Calculated properties

rVV10 run on Ag2AsSe3 [Imm2], (010) surface, 18.0 Å film finished: DOS near EF (about ±0.2 eV) = 0.439 states/eV per atom
MS-B86bl run on MgAg2In [Fm-3m], (110) surface, 4.7 Å slab (remark: doubtful) finished: DOS near EF (about ±0.2 eV) = 0.354 states/eV per atom
DFT (PBEsol) run on platinum(II,IV) oxide (Pt3O4) [Pm-3n], (111) surface, 8.1 Å slab finished: DOS near EF (about ±0.2 eV) = 0.866 states/eV per atom
optB88-vdW run on PtPd2Ge4 [R-3m] finished: DOS near EF (about ±0.2 eV) = 0.360 states/eV per atom
DFT-LDA run on palladium silicide (Pd2Si) [P4/nmm], (100) surface, 7.4 Å slab finished: DOS near EF (about ±0.2 eV) = 0.348 states/eV per atom
r2SCAN meta-GGA run on La2PtGa [P21/m], (010) surface, 8.6 Å slab finished: DOS near EF (about ±0.2 eV) = 0.987 states/eV per atom
r²SCAN+rVV10 run on RhNiP [P4/nmm], (100) surface, 8.7 Å slab finished: DOS near EF (about ±0.2 eV) = 0.399 states/eV per atom
HSE06 hybrid DFT run on ScZr3Cu4 [P4/mmm], (110) surface, 11.3 Å slab finished: DOS near EF (about ±0.2 eV) = 0.771 states/eV per atom
DFT (PBEsol) run on Zr4WZn3 [P4/mmm], (110) surface, 11.8 Å slab finished: DOS near EF (about ±0.2 eV) = 0.851 states/eV per atom
r²SCAN+SOC run on Hf2GaC [R-3m] finished: DOS near EF (about ±0.2 eV) = 0.262 states/eV per atom, mean magnitude of the group velocity on the Fermi surface = 6.681 10⁵ m/s
r2SCAN meta-GGA run on Ca2La3Ir2 [C2/m], (110) surface, 11.2 Å slab finished: DOS near EF (about ±0.2 eV) = 0.784 states/eV per atom
HSE12s run on TaMoSe4 [Pm], two-dimensional crystal, number of layers: 3 finished: DOS near EF (about ±0.2 eV) = 0.380 states/eV per atom